First-principles data

tetragonal Ba<sub>5</sub>Bi<sub>3</sub>F (space group No. 140), evaluated at temperature T = 300 K; r²SCAN+rVV10; lattice thermal conductivity along the a axis within a single 100 nm grain: 0.42 W/m·K; κ<sub>L</sub> ∥ b (within one 100 nm grain): 0.42 W/m·K; lattice thermal conductivity along the c axis within a single 100 nm grain: 0.40 W/m·K
CaCN2 (space group R-3m), at 600 K; r²SCAN; lattice thermal conductivity along the a axis within a single 100 nm grain: 4.8 W/m·K; κ<sub>L</sub> ∥ b (within one 100 nm grain): 4.8 W/m·K; lattice thermal conductivity along the c axis within a single 100 nm grain: 5.1 W/m·K
trigonal NiGeF<sub>6</sub> (space group No. 163), evaluated at temperature T = 600 K; r²SCAN+U; lattice thermal conductivity along the a axis within a single 100 nm grain: 3.1 W/m·K; κ<sub>L</sub> ∥ b (within one 100 nm grain): 3.1 W/m·K; lattice thermal conductivity along the c axis within a single 100 nm grain: 4.2 W/m·K
tetragonal CuIn<sub>5</sub>Te<sub>8</sub> (space group No. 111), evaluated at temperature T = 600 K; r²SCAN+rVV10; lattice thermal conductivity along the a axis within a single 100 nm grain: 0.89 W/m·K; κ<sub>L</sub> ∥ b (within one 100 nm grain): 0.89 W/m·K; lattice thermal conductivity along the c axis within a single 100 nm grain: 0.71 W/m·K
rhombohedral MoTeSe (space group No. 160), evaluated at temperature T = 300 K; r²SCAN+rVV10; lattice thermal conductivity along the a axis within a single 100 nm grain: 15 W/m·K; κ<sub>L</sub> ∥ b (within one 100 nm grain): 15 W/m·K; lattice thermal conductivity along the c axis within a single 100 nm grain: 0.89 W/m·K
monoclinic LaY<sub>3</sub>S<sub>6</sub> (space group No. 11), evaluated at temperature T = 300 K; r²SCAN; lattice thermal conductivity along the a axis within a single 100 nm grain: 1.6 W/m·K; κ<sub>L</sub> ∥ b (within one 100 nm grain): 3.3 W/m·K; lattice thermal conductivity along the c axis within a single 100 nm grain: 2.1 W/m·K
Ca5Al2Sb6 (space group Pbam), at 600 K; r²SCAN+rVV10; lattice thermal conductivity along the a axis within a single 100 nm grain: 0.68 W/m·K; κ<sub>L</sub> ∥ b (within one 100 nm grain): 0.71 W/m·K; lattice thermal conductivity along the c axis within a single 100 nm grain: 1.1 W/m·K
triclinic CaZrGeO<sub>5</sub> (space group No. 2), evaluated at temperature T = 600 K; r²SCAN; lattice thermal conductivity along the a axis within a single 100 nm grain: 1.6 W/m·K; κ<sub>L</sub> ∥ b (within one 100 nm grain): 1.8 W/m·K; lattice thermal conductivity along the c axis within a single 100 nm grain: 1.8 W/m·K
tetragonal AgCd<sub>2</sub>AlTe<sub>4</sub> (space group No. 121), evaluated at temperature T = 300 K; r²SCAN+rVV10; lattice thermal conductivity along the a axis within a single 100 nm grain: 1.1 W/m·K; κ<sub>L</sub> ∥ b (within one 100 nm grain): 1.1 W/m·K; lattice thermal conductivity along the c axis within a single 100 nm grain: 1.1 W/m·K
rhombohedral Ba<sub>3</sub>Sr<sub>3</sub>NbO<sub>8</sub> (space group No. 166), evaluated at temperature T = 300 K; r²SCAN (remark: metallic, and in good metals electrons carry most of the heat; the lattice part leaves out scattering by electrons, so may be too high); lattice thermal conductivity along the a axis within a single 100 nm grain: 1.2 W/m·K; κ<sub>L</sub> ∥ b (within one 100 nm grain): 1.2 W/m·K; lattice thermal conductivity along the c axis within a single 100 nm grain: 1.3 W/m·K
PtGeSe4 (space group C2/m), at 600 K; r²SCAN+rVV10; lattice thermal conductivity along the a axis within a single 100 nm grain: 0.73 W/m·K; κ<sub>L</sub> ∥ b (within one 100 nm grain): 7.4 W/m·K; lattice thermal conductivity along the c axis within a single 100 nm grain: 6.9 W/m·K
orthorhombic perovskite NaTaO<sub>3</sub> (space group No. 62), evaluated at temperature T = 600 K; r²SCAN; lattice thermal conductivity along the a axis within a single 100 nm grain: 2.6 W/m·K; κ<sub>L</sub> ∥ b (within one 100 nm grain): 2.5 W/m·K; lattice thermal conductivity along the c axis within a single 100 nm grain: 2.7 W/m·K
CrNbSe4S (space group P21/m), at 600 K; r²SCAN+rVV10 (remark: metallic, and in good metals electrons carry most of the heat; the lattice part leaves out scattering by electrons, so may be too high); lattice thermal conductivity along the a axis within a single 100 nm grain: 0.68 W/m·K; κ<sub>L</sub> ∥ b (within one 100 nm grain): 4.8 W/m·K; lattice thermal conductivity along the c axis within a single 100 nm grain: 1.4 W/m·K
orthorhombic FrZnI<sub>3</sub> (space group No. 36), evaluated at temperature T = 300 K; r²SCAN+rVV10; lattice thermal conductivity along the a axis within a single 100 nm grain: 0.26 W/m·K; κ<sub>L</sub> ∥ b (within one 100 nm grain): 0.13 W/m·K; lattice thermal conductivity along the c axis within a single 100 nm grain: 0.26 W/m·K
rhombohedral MgTiF<sub>6</sub> (space group No. 148), evaluated at temperature T = 600 K; r²SCAN; lattice thermal conductivity along the a axis within a single 100 nm grain: 2.1 W/m·K; κ<sub>L</sub> ∥ b (within one 100 nm grain): 2.1 W/m·K; lattice thermal conductivity along the c axis within a single 100 nm grain: 2.5 W/m·K
rhombohedral RbPrS<sub>2</sub> (space group No. 166), evaluated at temperature T = 300 K; r²SCAN+rVV10; lattice thermal conductivity along the a axis within a single 100 nm grain: 3.3 W/m·K; κ<sub>L</sub> ∥ b (within one 100 nm grain): 3.3 W/m·K; lattice thermal conductivity along the c axis within a single 100 nm grain: 1.6 W/m·K